Simulation summary

Within PBEsol, the (001) face of rock-salt zirconium nitride in Fm3̄m (6.8 Å slab) is found to have a mean nearest-neighbor separation of 2.214 Å, a distance between the top and bottom atomic planes of the slab of 4.690 Å and a shortest nearest-neighbor distance of 2.145 Å.
Within LDA, the (112̄0) face of Ag₃Ge in P6̄m2 (4.3 Å slab) is found to have a mean nearest-neighbor separation of 2.674 Å, a distance between the top and bottom atomic planes of the slab of 2.747 Å and a shortest nearest-neighbor distance of 2.655 Å.
The (112̄0) face of AlCu in P6̄m2 (13.8 Å slab) was studied in PBEsol, where its mean nearest-neighbor separation equals 2.499 Å, its distance between the top and bottom atomic planes of the slab equals 12.56 Å and its shortest nearest-neighbor distance equals 2.432 Å.
Within PBE, the (0001) face of Cu₃InO₂ in R3̄m (9.8 Å slab) is found to have a mean nearest-neighbor separation of 1.953 Å, a distance between the top and bottom atomic planes of the slab of 7.893 Å and a shortest nearest-neighbor distance of 1.846 Å.
Within PBEsol, the (112̄0) face of layered lithium cobalt oxide (4.2 Å slab) is found to have a mean nearest-neighbor separation of 1.868 Å, a distance between the top and bottom atomic planes of the slab of 2.803 Å and a shortest nearest-neighbor distance of 1.793 Å.
The (010) face of Cd₂HgSTe₂ in Imm2 (4.5 Å slab) was studied in r2SCAN, where its mean nearest-neighbor separation equals 2.628 Å, its distance between the top and bottom atomic planes of the slab equals 3.626 Å and its shortest nearest-neighbor distance equals 2.461 Å.
The (111) face of Cr (chromium) in Im3̄m (9.9 Å slab) was studied in PBE (remark: doubtful), where its mean nearest-neighbor separation equals 2.324 Å, its distance between the top and bottom atomic planes of the slab equals 8.558 Å and its shortest nearest-neighbor distance equals 2.208 Å.
The (100) face of AuPdSn₈ in C222 (9.9 Å slab) was studied in PBE, where its mean nearest-neighbor separation equals 2.771 Å, its distance between the top and bottom atomic planes of the slab equals 9.005 Å and its shortest nearest-neighbor distance equals 2.712 Å.
Within PBEsol, a sheet of OS₃Sn₄ is found to have a mean nearest-neighbor separation of 2.343 Å, a separation of the outermost nuclei along the surface normal of 2.752 Å, an a-axis lattice constant of 7.919 Å, a b-axis lattice constant of 8.467 Å, a mean interatomic distance between oxygen and its 3 nearest neighbouring atoms of 2.141 Å and a mean interatomic distance between sulfur and its 3 nearest neighbouring atoms of 2.661 Å.
Within PBEsol, a (110) film of AgSc (approx. thickness 7 Å, Lu instead of the outermost Sc) is found to have a mean nearest-neighbor separation of 2.879 Å, a separation of the outermost nuclei along the surface normal of 5.121 Å and a shortest interatomic distance between a substituted site and the remainder of the film of 2.943 Å.
The (110) face of SnS₂ (tin disulfide) in I4̄2d (9.7 Å slab) was studied in r2SCAN, where its mean nearest-neighbor separation equals 2.352 Å, its distance between the top and bottom atomic planes of the slab equals 9.950 Å and its shortest nearest-neighbor distance equals 2.208 Å.
The (001) surface of orthorhombic MnP in Pnma (8.8 Å film) was studied in PBE, where its mean nearest-neighbor separation equals 2.274 Å, its distance between the top and bottom atomic planes of the slab equals 8.019 Å and its shortest nearest-neighbor distance equals 2.243 Å.
Within PBE, the (111) face of Co (cobalt) in Fm3̄m (8.1 Å slab) is found to have a mean nearest-neighbor separation of 2.435 Å, a distance between the top and bottom atomic planes of the slab of 6.018 Å and a shortest nearest-neighbor distance of 2.435 Å.
Within PBE, the (112̄0) face of AlGaNP in R3m (3.5 Å slab) is found to have a mean nearest-neighbor separation of 1.950 Å, a distance between the top and bottom atomic planes of the slab of 2.656 Å and a shortest nearest-neighbor distance of 1.816 Å.
The (100) face of Al₂N₃Y in P2₁/m (5.6 Å slab) was studied in r2SCAN, where its mean nearest-neighbor separation equals 1.959 Å, its distance between the top and bottom atomic planes of the slab equals 4.302 Å and its shortest nearest-neighbor distance equals 1.837 Å.
Within PBE, the (110) face of C₂CaGa₂ in P2/m (10.2 Å slab) is found to have a mean nearest-neighbor separation of 2.055 Å, a distance between the top and bottom atomic planes of the slab of 8.650 Å and a shortest nearest-neighbor distance of 1.373 Å.
Within PBEsol, the (010) face of ordered Sn₀.₅Ge₀.₅O₂ in P2₁/c (9.8 Å slab) is found to have a mean nearest-neighbor separation of 1.889 Å, a distance between the top and bottom atomic planes of the slab of 9.131 Å and a shortest nearest-neighbor distance of 1.784 Å.
The (111) face of vacancy-ordered double perovskite cesium hexabromostannate (6.2 Å slab) was studied in PBEsol, where its mean nearest-neighbor separation equals 2.857 Å, its distance between the top and bottom atomic planes of the slab equals 3.028 Å and its shortest nearest-neighbor distance equals 2.626 Å.
Within PBE, the (110) face of InN₅Sc₂Y₂ in I4/mmm (9.5 Å slab) is found to have a mean nearest-neighbor separation of 2.253 Å, a distance between the top and bottom atomic planes of the slab of 7.224 Å and a shortest nearest-neighbor distance of 2.164 Å.
A (11-20) film of CaSi₂ (calcium disilicide) (approx. thickness 10 Å, Ba instead of the outermost Ca) was studied in PBE, where its mean nearest-neighbor separation equals 2.620 Å, its separation of the outermost nuclei along the surface normal equals 8.757 Å and its shortest interatomic distance between a substituted site and the remainder of the film equals 3.321 Å.
Within PBEsol, the (110) surface of Sb2AsS2 in C2/m (7.3 Å film) is found to have a mean nearest-neighbor separation of 2.474 Å, a distance between the top and bottom atomic planes of the slab of 9.015 Å and a shortest nearest-neighbor distance of 2.415 Å.
Within PBEsol, the (110) face of AlSb (aluminum antimonide) in Cmcm (8.4 Å slab) is found to have a mean nearest-neighbor separation of 2.740 Å, a distance between the top and bottom atomic planes of the slab of 7.239 Å and a shortest nearest-neighbor distance of 2.727 Å.
The (0001) face of dhcp copper (10.5 Å slab) was studied in PBE, where its mean nearest-neighbor separation equals 2.565 Å, its distance between the top and bottom atomic planes of the slab equals 8.362 Å and its shortest nearest-neighbor distance equals 2.564 Å.
Within r2SCAN, the (110) face of chalcopyrite cadmium germanium arsenide (4.2 Å slab) is found to have a mean nearest-neighbor separation of 2.412 Å, a distance between the top and bottom atomic planes of the slab of 3.241 Å and a shortest nearest-neighbor distance of 2.342 Å.
Within PBE, the (100) face of Ta₂TiW₃ in P2/m (11.2 Å slab) is found to have a mean nearest-neighbor separation of 2.665 Å, a distance between the top and bottom atomic planes of the slab of 9.897 Å and a shortest nearest-neighbor distance of 2.478 Å.
Within r2SCAN, the (110) face of vacancy-ordered double perovskite cesium hexabromoplatinate in Fm3̄m (11.3 Å slab) is found to have a mean nearest-neighbor separation of 2.768 Å, a distance between the top and bottom atomic planes of the slab of 11.07 Å and a shortest nearest-neighbor distance of 2.481 Å.
The (110) face of beta-lithium aluminide in Fd3̄m (11.2 Å slab) was studied in PBE, where its mean nearest-neighbor separation equals 2.726 Å, its distance between the top and bottom atomic planes of the slab equals 9.367 Å and its shortest nearest-neighbor distance equals 2.666 Å.
The (112̄0) face of CoFe in R3̄m (5.0 Å slab) was studied in PBEsol, where its mean nearest-neighbor separation equals 2.388 Å, its distance between the top and bottom atomic planes of the slab equals 3.710 Å and its shortest nearest-neighbor distance equals 2.368 Å.
The (001) face of rock-salt niobium carbide (11.2 Å slab) was studied in PBE, where its mean nearest-neighbor separation equals 2.182 Å, its distance between the top and bottom atomic planes of the slab equals 9.066 Å and its shortest nearest-neighbor distance equals 2.099 Å.
The (110) face of half-Heusler GePtTi (6.4 Å slab) was studied in PBE, where its mean nearest-neighbor separation equals 2.542 Å, its distance between the top and bottom atomic planes of the slab equals 4.404 Å and its shortest nearest-neighbor distance equals 2.503 Å.
The (112̄0) face of α-titanium in P6₃/mmc (4.3 Å slab) was studied in PBEsol, where its mean nearest-neighbor separation equals 2.705 Å, its distance between the top and bottom atomic planes of the slab equals 2.721 Å and its shortest nearest-neighbor distance equals 2.705 Å.
The (100) surface of TaNbSe8 in P422 (5.9 Å film) was studied in PBEsol, where its mean nearest-neighbor separation equals 2.438 Å, its distance between the top and bottom atomic planes of the slab equals 4.088 Å and its shortest nearest-neighbor distance equals 2.391 Å.